DFT results

| crystal | functional | remark | result |
|---|---|---|---|
| surface reaction CCN_ads → C2_ads + N_ads on single-crystal Ru(10-15) | RPBE//rev-vdW-DF2 | - | activation barrier from the adsorbed reactant 1.52 eV |
| surface reaction Al(CH3)2F_ads → Al(CH3)2_ads + F_ads on single-crystal Mo(111) | r2SCAN+rVV10//rev-vdW-DF2 | the same calculation in rev-vdW-DF2 missed its lab check | activation barrier from the adsorbed reactant 0.86 eV; energy of the transition state relative to the gas-phase reactant -2.72 eV |
| surface reaction NCCN_ads → CCN_ads + N_ads on single-crystal Rh(211) | r2SCAN+rVV10//rev-vdW-DF2 | the same calculation in rev-vdW-DF2 missed its lab check; the slab's lower magnetic state isn't used | activation barrier from the adsorbed reactant 1.11 eV |
| Mo(N(CH3)2)(NH3)* dissociation to Mo(NH3)* + N(CH3)2* on β-Mo2N(001) (Mo/N-terminated) | RPBE//rev-vdW-DF2 | - | activation barrier from the adsorbed reactant 0.88 eV |
| CH3O(ads) → CH3(ads) + O(ads) on Si-terminated Mo3Si(110) | RPBE//rev-vdW-DF2 | - | activation barrier from the adsorbed reactant 1.73 eV |
| CH3CH(ads) → CH3C(ads) + H(ads) on CoSi(100) with mixed Co/Si termination | rev-vdW-DF2 | this method missed its lab check | activation barrier from the adsorbed reactant 0.67 eV |
| the reaction Ir(C2H5)F5* → IrF5* + C2H5* on Al/Ir-terminated IrAl(110) | rev-vdW-DF2 | this method missed its lab check; only an estimate, as no saddle converged | activation barrier from the adsorbed reactant 0.76 eV |
| the reaction COOH* → CO2* + H* on Si-terminated PtSi(011) (axes b < a < c) | rev-vdW-DF2 | this method missed its lab check | activation barrier from the adsorbed reactant 0.68 eV |
| Cl atom transfer from adsorbed SiCl3 to the Si-terminated C54-TiSi2(111) surface, leaving SiCl2* | RPBE//rev-vdW-DF2 | - | activation barrier from the adsorbed reactant 0.11 eV |
| SiH2F2* dissociation to SiH2F* + F* on Si-terminated RhSi(011), a MnP-type structure indexed with b < a < c | r2SCAN+rVV10//rev-vdW-DF2 | the same calculation in rev-vdW-DF2 missed its lab check; further bonds break past the saddle | activation barrier from the adsorbed reactant 0.35 eV; energy of the transition state relative to the gas-phase reactant -0.32 eV |
| Ta(NH3)F4* → Ta(NH2)(HF)F3* on the N-terminated ε-TaN(10-11) surface | r2SCAN+rVV10//rev-vdW-DF2 | the same calculation in rev-vdW-DF2 missed its lab check; only an estimate, as no saddle converged | activation barrier from the adsorbed reactant 2.40 eV |
| RuH(PF3)4* dissociation to RuH(PF3)3* + PF3* on RuAl(100)-Al | rev-vdW-DF2 | this method missed its lab check | activation barrier from the adsorbed reactant 1.05 eV |
| CHCHCCHCHC* → CCHCHC* + C2H2* on Co(0001) | rev-vdW-DF2 | this method missed its lab check | activation barrier from the adsorbed reactant 0.80 eV |
| CH3O(ads) → CH3(ads) + O(ads) on Si-terminated NiSi2(111) | rev-vdW-DF2 | this method missed its lab check | activation barrier from the adsorbed reactant 2.29 eV |
| breakdown of CNH already adsorbed on Al/Co-terminated CoAl(110) into NH* and adsorbed C | optB88-vdW//rev-vdW-DF2 | the same calculation in rev-vdW-DF2 missed its lab check | activation barrier from the adsorbed reactant 1.10 eV |
| CCC* dissociation into C2* and C* on Ir(211) | r2SCAN+rVV10//rev-vdW-DF2 | the same calculation in rev-vdW-DF2 missed its lab check; the barrier may be too low, as DFT didn't follow the whole path | activation barrier from the adsorbed reactant 1.29 eV |
| AlH2(CH3)(ads) → AlH2(ads) + CH3(ads) on mixed-terminated (Al/Ni) NiAl(110) | RPBE//rev-vdW-DF2 | - | activation barrier from the adsorbed reactant 1.05 eV; energy of the transition state relative to the gas-phase reactant -0.55 eV |
| the reaction CH3C(O)2CHC(CH3)O* → CH3C(CH)O* + CH3C(O)O* on Ni(111) | RPBE//rev-vdW-DF2 | - | activation barrier from the adsorbed reactant 0.18 eV |
| the reaction cyclo[CH2CH2CH2CH2CH]* → cyclo[CH2CH2CH2CHCH]* + H* on Ni/Si-terminated NiSi(010) (axes b < a < c) | r2SCAN+rVV10//rev-vdW-DF2 | the same calculation in rev-vdW-DF2 missed its lab check | activation barrier from the adsorbed reactant 1.07 eV |
| bond scission step c-[CH(SiCl3)CHCHCHCH]* → c-[CH(SiCl2)CHCHCHCH]* + Cl* on the Sc/Si termination of ScSi(010) (lattice constants c < a < b) | rev-vdW-DF2 | this method missed its lab check | activation barrier from the adsorbed reactant 0.22 eV; energy of the transition state relative to the gas-phase reactant -1.66 eV |
| AlH(CH3)2Br* dissociation to AlH(CH3)Br* + CH3* on Al3Ta(110)-Al | r2SCAN+rVV10//rev-vdW-DF2 | the same calculation in rev-vdW-DF2 missed its lab check; the barrier may be too low, as DFT didn't follow the whole path | activation barrier from the adsorbed reactant 0.43 eV |
| splitting of adsorbed SiHCH3 into adsorbed SiCH3 and one hydrogen adatom on the silicon-terminated (210) face of TiSi (axis lengths b < c < a) | optB88-vdW//rev-vdW-DF2 | the same calculation in rev-vdW-DF2 missed its lab check | activation barrier from the adsorbed reactant 0.64 eV |
| splitting of adsorbed MoO(OH)Br2 into adsorbed MoO2Br2 and one hydrogen adatom on the silicon-terminated (10-11) plane of hexagonal MoSi2 | r2SCAN+rVV10//rev-vdW-DF2 | the same calculation in rev-vdW-DF2 missed its lab check | activation barrier from the adsorbed reactant 0.61 eV |
| reaction CH* → C* + H* on Al-terminated θ-CuAl2(001) | rev-vdW-DF2 | this method missed its lab check | activation barrier from the adsorbed reactant 2.21 eV |